Simulation summary

Formula, Space group, Functional, Magnetization M [Bohr magnetons per atom]
Rh3Ni5, I-4m2, LDA, 0.4